Computed values

Crystal  Symmetry  System  Theory  Remark  Formation enthalpy [eV per atom]
Y5CSe4  I4/m  -  DFT (r2SCAN)  -  -1.81
Fe6SiC2F6  P-31m  -  rev-vdW-DF2  doubtful  -0.84
rhombohedral Pd2NiSn4  R-3m  -  DFT (r2SCAN)  -  -0.32
Hf3TiRh4Si4  Pm  -  optB88-vdW  doubtful: it includes the strain energy of another functional's geometry  -0.97
tetragonal Zr2MoSi2  P4/mbm  -  DFT (PBEsol)  -  -0.87
HfTiSe3Te  Cm  -  r²SCAN-L  doubtful: it includes the strain energy of another functional's geometry  -1.23
hexagonal MgIn2SnO6  P-6m2  -  MACE-MPA-0 (machine-learned potential)  -  -1.81
trigonal SrNb2S6  P-31m  -  hybrid DFT (HSE06)  -  -1.20
Pd5Cu2Sb  I4/mmm  -  PET-OMat-S (machine-learned potential)  -  -0.27
CH4  I-43m  -  RPA@r²SCAN  -  -0.23
hexagonal Li4IrAuIn2  P-6m2  -  vdW-DF-cx  doubtful: it includes the strain energy of another functional's geometry  -0.23
orthorhombic Mg6Zr3Sc5  Amm2  62% unlike-species pairs, Amm2 ordering  DFT (r2SCAN)  -  -0.05
tetragonal Al2Mo2AgCu3  P4mm  -  PET-OMat-S (machine-learned potential)  -  -0.01
trigonal CoIr3Ge2  P3m1  -  PET-OMat-S (machine-learned potential)  -  -0.07
tetragonal Cu2Ag  I4/mmm  -  DFT (r2SCAN)  -  0.09
InHCl2  P21/m  -  rev-vdW-DF2  -  -0.74